PBE0 run on GeSi₃ (P4̄m2) finished: theoretical smallest direct gap = 2.092 eV